Computed values

In2BSb2As [Imm2, no. 44]
functional: PBE+D3
calculated band gap: 0.00 eV

TaMo3S7Te [Cm, no. 8], ε_biax = -1.5% in the (100) plane, all other strains zero
functional: PBE+D3(BJ)
calculated band gap: 0.00 eV